DFT results

compound; symmetry; functional; atomic volume [Å³/atom]
AcLuSe3; Pnma, no. 62; r2SCAN+rVV10; 28.5
Al4F30In4MgNi; P-1, no. 2; r2SCAN+rVV10; 11.7
Sr16Ca7AlVW7O48; P1; r2SCANh; 13.5
As2Mg5Te4Zn2; P-3m1, no. 164; r2SCAN+rVV10; 23.1
Si37Tc11W9Zn3; P4mm, no. 99; r²SCAN; 13.1
Ag15AlCd8Ge7Se32Zn; P1, no. 1; HSEsol; 25.6
Ba3CdSi2; P21/c; HSE06; 39.9
As4In4Te5Zn5; Imm2, no. 44; r2SCAN+rVV10; 28.1
C3N3Y2Zr4; P3m1, no. 156; r²SCAN; 13.4
Ga2Ni; Fm-3m, no. 225; r²SCAN; 14.8
C5Si7; Pmc2_1, no. 26; HSE06; 11.5
Pd3S2Se6; R-3, no. 148; r2SCAN+rVV10; 20.1
Ga8Mg7S8Se12Sn; Pc, no. 7; HSE06+D3; 21.6
AsNiSc2; Cmcm, no. 63; r²SCAN; 19.0
C3NSc2W2; R-3m, no. 166; r²SCAN; 10.9
LiNSr; P4/mmm, no. 123; r2SCAN+rVV10; 18.3